crystal, symmetry, case, theory, remark, result, experimental value
2H-WSe2, "P6_3/mmc, No. 194", "Ge(W) defect, site fraction 1/18", BEEF-vdW, doubtful: it includes the strain energy of another functional's geometry, ΔE_sub 3.78 eV, -
MgHfAs2, R-3m, "(11-20) surface, 9.5 Å film", LDA, -, DOS within ~0.2 eV of E_F 0.321 states/eV per atom, -
(11-20) In1 O1 Sc1 surface, "R-3m, No. 166", 10.3-Å-thick slab, r2SCAN+D3(BJ), -, DOS within ~0.2 eV of E_F 0.299 states/eV per atom, -
ordered Zr0.5Ti0.5Se1.5Te0.5, "P3m1, No. 156", "neutral Te(Ti) defect, simulation box of 54 atoms", LDA, -, DOS within ~0.4 eV of E_F 0.301 states/eV per atom, -
(100) Al2 Mo1 O6 surface, "P4_2/mnm, No. 136", 6.7-Å-thick slab, MS1, -, calculated lowest direct bandgap 0.938 eV, -
Ru2 Ti3 W1, "P4/mmm, No. 123", -, r²SCAN, -, DOS within ~0.2 eV of E_F 0.548 states/eV per atom, -
NiAs-type AlP, P63/mmc, -, MS-PBEl, -, DOS within ~0.4 eV of E_F 0.156 states/eV per atom, -
Ga1 Nb1 Pt6, "P4/mmm, No. 123", "neutral Va(Pt) defect (next to 4 Ga and 8 Pt), 32-atom simulation cell, with respect to the elemental phases", LDA, doubtful: it includes the strain energy of another functional's geometry, energy of formation 1.48 eV, -
ordered AgTe0.5SSe0.5, "Cc, No. 9", "Bi(Te) defect, site fraction 1/8", HSE, doubtful: the cell isn't fully relaxed, ΔE_sub 0.41 eV, -
VW4CN4, P3m1, "P substituting for N (site 4 of 4), 1 in 16", GGA-PBEsol, -, DOS within ~0.4 eV of E_F 0.369 states/eV per atom, -
(001) Co2 Ni1 surface, "I4_1/amd, No. 141", 15.5-Å-thick slab, r²SCAN, -, DOS within ~0.2 eV of E_F 0.855 states/eV per atom; maximum spin magnetic moment on a single atom 2.044 μ_B, -
alpha-CuInSe2, -, -, PET-OMat-S (machine-learned potential), -, E_form -0.44 eV/atom, formation enthalpy = -0.52 eV/atom
ordered In0.75Ga0.25As0.75Sb0.25, "R3m, No. 160", -, HSE, -, calculated max. energy gap near E_F 0.342 eV; calculated ε(lowest unoccupied) − ε(highest occupied) 0.342 eV, -
As1 C2 Se1 Ti4, "P-6m2, No. 187", "neutral Va(C) defect, 32-atom simulation cell, with respect to the elemental phases", GGA-PBEsol, -, energy of formation 2.60 eV, -
Ga5 Ru1 Y1, "P4/mmm, No. 123", "Fe(Ru) defect, site fraction 1/4", r²SCAN, -, a 4.261 angstrom; unit cell dimension c 6.856 angstrom; mean dopant–neighbour distance over the 8 closest atoms 2.447 angstrom; atomic volume change ΔΩ/Ω_0 -1.270 %, -
Ca1 La1 Rh2, "P4/mmm, No. 123", -, MS-PBEl, -, DOS within ~0.4 eV of E_F 0.437 states/eV per atom, -
rutile RuO2, -, "P(Ru) defect, with 12.5% phosphorus", HSE, -, DOS within ~0.4 eV of E_F 0.252 states/eV per atom, -
Ag1 Au1 Ba1 Mg1, "R3m, No. 160", -, GGA-PBEsol, -, calculated bandgap 0.00 eV, -
Ga2 Mg1 Pt2 Zn2, "R-3m, No. 166", -, HSE12s, -, DOS within ~0.4 eV of E_F 0.217 states/eV per atom, -
α-Zn3P2, "P4_2/nmc, No. 137", "Au(Zn) defect (site 2 of 3), site fraction 1/24", HSE, -, calculated max. energy gap near E_F 0.805 eV; calculated ε(lowest unoccupied) − ε(highest occupied) 0.000 eV, undoped Zn3P2 (P42/nmc): band gap = 1.5 eV
As7 Ga6 In1, "Cm, No. 8", "Te(As) defect (site 5 of 7), site fraction 1/21", LDA, doubtful: it includes the strain energy of another functional's geometry, ΔE_sub 0.59 eV, -
ordered CuIn0.5Al0.5SSe, "C2, No. 5", "neutral Va(Al) defect, 32-atom simulation cell, with respect to the elemental phases", rMS-RPBEl, doubtful: it includes the strain energy of another functional's geometry, energy of formation 3.31 eV, -
C1 Ga2 Mo2, "P6_3/mmc, No. 194", "Re(Mo) defect, site fraction 1/16", rMS-RPBEl, -, DOS within ~0.4 eV of E_F 0.398 states/eV per atom, -
Li3 Nb4 O12 Sr1, "Im-3, No. 204", "P(O) defect, site fraction 1/24", GGA-PBEsol, -, ΔE_sub 6.24 eV, -
(110) Au1 Nb8 surface, "I4/mmm, No. 139", 13.7-Å-thick slab, GGA-PBEsol, -, specific surface energy 2.75 J/m², -
(10-10) Cu5 Mg1 surface, "R32, No. 155", 3.9-Å-thick slab, HSE, -, calculated bandgap 0.00 eV, -
Nb2 S6 Se4 Sn3, "Cm, No. 8", "2D slab, 1 ML", HSE06+D3(BJ), -, electron affinity χ 5.32 eV, -
(100) Nb5 Ti1 surface, "Cmmm, No. 65", 9.2-Å-thick slab, HSEsol, -, calculated bandgap 0.00 eV, -
Ir5 P2 Sc2, "P4/mmm, No. 123", "Ag(Ir) defect (14-fold site), site fraction 1/20", SevenNet-0 (machine-learned potential), -, ΔE_sub 0.08 eV, -
Bi4 Mg1 O8, "P1, No. 1", -, HSE, -, calculated ε(lowest unoccupied) − ε(highest occupied) 1.863 eV, -
(110) As2 Mo1 surface, "C2/m, No. 12", 9.1-Å-thick slab, HSE, doubtful: it includes the strain energy of another functional's geometry, specific surface energy 1.26 J/m², -
Al3 Pt1 Y4, "Pmm2, No. 25", "neutral Va(Al) defect (site 2 of 3), simulation box of 32 atoms", GGA-PBEsol, -, DOS within ~0.4 eV of E_F 0.920 states/eV per atom, -